DFT results

When p-type transport in trigonal indium(I) sulfide (P31m, No. 157) is calculated with HSE06 + SOC, the 900 K Seebeck coefficient when doped to 1e+18 carriers per cubic centimeter is 56 μV K⁻¹, the 900 K Seebeck coefficient when doped to 1e+19 carriers per cubic centimeter is 57 μV K⁻¹, the 900 K Seebeck coefficient when doped to 1e+20 carriers per cubic centimeter is 70 μV K⁻¹ and the 900 K Seebeck coefficient when doped to 1e+21 carriers per cubic centimeter is 75 μV K⁻¹. We ran HSE06 + SOC on CB electrons in tetragonal BaLa₂ZnO₅ (I4/mcm, No. 140) and found that its maximum power factor divided by relaxation time at 300 K is 4.4 ×10¹⁰ W/(m K² s), its maximum power factor divided by relaxation time at 600 K is 11 ×10¹⁰ W/(m K² s) and its maximum power factor divided by relaxation time at 900 K is 18 ×10¹⁰ W/(m K² s). We ran r²SCAN+rVV10 and r²SCAN on orthorhombic KAl₂(PO₄)₂F·4H₂O (Pba2, No. 32) and found that its electron polaron coupling constant α is 2.59, its electron polaron binding energy Ep is 208 meV, its electron-polaron mass m_pol is 0.95 m0 and its average longitudinal optical (LO) phonon energy is 78 meV. We ran r²SCAN + SOC on Sr4BiSbO (I4mm) (remark: The undoped crystal's own electrons and holes change the coefficient by 10 μV/K or more up to 10¹⁸ per cm³ at 900 K, and the second set's often at heavier doping and lower temperature too. Those values hang on the gap, and on giving electrons and holes the same relaxation time. r2SCAN usually makes a gap too narrow. HSE06 gives these bands a gap of 1.11 eV) and found that its equilibrium electron-hole pair density of the undoped crystal at 600 K is 2e+15 per cm³ and its equilibrium electron-hole pair density of the undoped crystal at 900 K is 9.4e+16 per cm³. We ran r²SCAN + SOC on p-type transport in orthorhombic cesium hypophosphite (Pnma, No. 62) (remark: The holes are so heavy that they may hop rather than move in bands, which the calculation assumes) and found that its 600 K Seebeck coefficient when doped to 1e+18 carriers per cubic centimeter is 800 μV K⁻¹, its 600 K Seebeck coefficient when doped to 1e+19 carriers per cubic centimeter is 602 μV K⁻¹, its 600 K Seebeck coefficient when doped to 1e+20 carriers per cubic centimeter is 403 μV K⁻¹ and its 600 K Seebeck coefficient when doped to 1e+21 carriers per cubic centimeter is 202 μV K⁻¹. We ran r2SCAN on tetragonal Zr₄O₅N₂ (I4cm, No. 108) (T = 600 K) and found that its median mean free path of heat-carrying phonons is 35 nm, its median vg of heat-carrying phonons is 4.4 km/s and its median relaxation time of heat-carrying phonons is 5.2 ps. We ran HSE06 + SOC on p-type transport in α-gallium telluride and found that its maximum power factor divided by relaxation time at 300 K is 6.3 ×10¹⁰ W/(m K² s), its maximum power factor divided by relaxation time at 600 K is 13 ×10¹⁰ W/(m K² s) and its maximum power factor divided by relaxation time at 900 K is 20 ×10¹⁰ W/(m K² s). When orthorhombic W₃O₈ (Pbam, No. 55) is calculated with r²SCAN+U (remark: may be too low, without LO-TO splitting), the maximum phonon frequency is 936 cm^-1. When Ba2SrBi2 (Cmc21) is calculated with r²SCAN + SOC (remark: The undoped crystal's own electrons and holes change the coefficient by 10 μV/K or more up to 10¹⁹ per cm³ at 900 K, and the second set's often at heavier doping and lower temperature too. Those values hang on the gap, and on giving electrons and holes the same relaxation time. r2SCAN usually makes a gap too narrow. HSE06 gives these bands a gap of 0.88 eV), the intrinsic σ/τ along the a axis at 600 K is 0.0043 ×10¹⁸ per Ω m s, the intrinsic σ/τ along the a axis at 900 K is 0.090 ×10¹⁸ per Ω m s, the ratio of b-axis electrical conductivity to relaxation time at 600 K without doping is 0.00099 ×10¹⁸ per Ω m s, the ratio of b-axis electrical conductivity to relaxation time at 900 K without doping is 0.022 ×10¹⁸ per Ω m s, the undoped electrical conductivity over relaxation time along the c axis at 600 K is 0.0019 ×10¹⁸ per Ω m s and the undoped electrical conductivity over relaxation time along the c axis at 900 K is 0.038 ×10¹⁸ per Ω m s. We ran HSE06 + SOC on holes in KCuHfS3 (Cmcm) and found that its 600 K Seebeck coefficient when doped to 1e+18 carriers per cubic centimeter is 592 μV K⁻¹, its 600 K Seebeck coefficient when doped to 1e+19 carriers per cubic centimeter is 394 μV K⁻¹, its 600 K Seebeck coefficient when doped to 1e+20 carriers per cubic centimeter is 200 μV K⁻¹ and its 600 K Seebeck coefficient when doped to 1e+21 carriers per cubic centimeter is 64 μV K⁻¹. When orthorhombic TiRuGe (Ima2, No. 46) is calculated with r²SCAN + SOC (remark: The undoped crystal's own electrons and holes change the coefficient by 10 μV/K or more up to 10²¹ per cm³ at 300 K, up to 10²¹ at 600 K and up to 10²¹ at 900 K, and the second set's often at heavier doping and lower temperature too. Those values, of which some even have their sign reversed, hang on the overlap, and on giving electrons and holes the same relaxation time. HSE06 gives these bands no gap), the thermoelectric power of the undoped crystal at 300 K is 1 μV K⁻¹, the thermoelectric power of the undoped crystal at 600 K is -3 μV K⁻¹ and the thermoelectric power of the undoped crystal at 900 K is -9 μV K⁻¹. We ran r²SCAN and r²SCAN+rVV10 on vacancy-ordered double perovskite Rb2TeCl6 (Fm-3m) and found that its static k value is 7. We ran r2SCAN on Cu4TiTe4 (I-42m) and found that its 298 K rms displacement ⟨u_c²⟩^(1/2) of copper atoms is 0.114 Å, its root-mean-square displacement of copper perpendicular to the c axis at 298 K is 0.120 Å, its 298 K rms displacement ⟨u_c²⟩^(1/2) of titanium atoms is 0.081 Å, its root-mean-square displacement of titanium perpendicular to the c axis at 298 K is 0.084 Å, its 298 K rms displacement ⟨u_c²⟩^(1/2) of tellurium atoms is 0.098 Å and its root-mean-square displacement of tellurium perpendicular to the c axis at 298 K is 0.098 Å. When triclinic FeTe₆O₁₃ (P1̄, No. 2) is calculated with r²SCAN+U and HSE06, the ε∞ is 4.65, the phonon contribution to the static permittivity is 24.2, the refractive index is 2.16, the birefringence is 0.124, the R (below Eg) is 0.134 and the electronic polarizability αe is 38.1 Å³ per formula unit. We ran r2SCAN on orthorhombic Nb₅B₆ (Cmmm, No. 65) and found that its root-mean-square Fermi velocity is 0.63 ×10⁶ m/s, its ω_log is 36 meV, its ħω̄_2 is 46 meV, its λ⟨(ħω)²⟩ is 690 meV², its phonon energy at 50% of the integrated e-ph coupling strength λ is 30 meV and its highest phonon energy ħω_max is 93 meV. When orthorhombic BaCu₂CrS₄ (I222, No. 23) is calculated with HSE06, the ε∞ is 6.77, the refractive index is 2.60, the birefringence is 0.274, the R (below Eg) is 0.198 and the electronic polarizability αe is 28.4 Å³ per formula unit.